Calculated properties

Formula, System, Method, Remark, Energy of formation [eV]
cubic Laves phase Os2Th, "neutral Th vacancy (VTh), supercell size: 24 atoms, chemical potential limit: Os-rich", vdW-DF-cx, doubtful: it includes the strain energy of another functional's geometry, 3.1